First-principles data

Q: What does r²SCAN give for YSc2N (R-3m)?
A: The position of the reflectivity dip is 500 nm and the dip reflectance is 34 %.

Q: What does r²SCAN give for Sc6Ag5 (Immm)?
A: The position of the reflectivity dip is 530 nm and the dip reflectance is 36 %.

Task: estimate the r²SCAN result for MgAg2Zn2Ga2 (C2/m).
Answer: position of the reflectivity dip 480 nm and dip reflectance 73 %

Q: What does r²SCAN give for ScHf2Ru3 (P-3m1)?
A: The position of the reflectivity dip is 450 nm and the dip reflectance is 44 %.

Q: What does r²SCAN give for AgAu4 (Immm)?
A: The position of the reflectivity dip is 410 nm and the dip reflectance is 38 %.

Task: estimate the r²SCAN result for Mg4Ga5Al2 (P2/m).
Answer: position of the reflectivity dip 440 nm and dip reflectance 77 %

Q: What does r²SCAN give for WAl14 (P42/mnm)?
A: The position of the reflectivity dip is 620 nm and the dip reflectance is 75 %.

Q: What does r²SCAN give for Ba3Zn2Si2 (C2/m)?
A: The position of the reflectivity dip is 420 nm and the dip reflectance is 38 %.

Task: estimate the r2SCAN+rVV10 result for La6P2NSe3 (C2/m).
Answer: position of the reflectivity dip 730 nm and dip reflectance 5 %

Task: estimate the r²SCAN result for YAlSi (I41md).
Answer: position of the reflectivity dip 430 nm and dip reflectance 41 %

Q: What does r²SCAN give for SrRuAl4 (Pmma)?
A: The position of the reflectivity dip is 710 nm and the dip reflectance is 40 %.

Q: What does r²SCAN give for Ni2RhZnN (P4/mmm)?
A: The position of the reflectivity dip is 420 nm and the dip reflectance is 27 %.

Q: What does r2SCAN+rVV10 give for RbI2Br4 (Fddd)?
A: The position of the reflectivity dip is 520 nm and the dip reflectance is 12 %.

Task: estimate the r²SCAN result for YMgCuGa (F-43m).
Answer: position of the reflectivity dip 560 nm and dip reflectance 44 %

Q: What does r²SCAN give for SrAu2Sn2 (C2/m)?
A: The position of the reflectivity dip is 540 nm and the dip reflectance is 46 %.

Q: What does r²SCAN give for Ca2LaScS4 (P2/m)?
A: The position of the reflectivity dip is 450 nm and the dip reflectance is 8 %.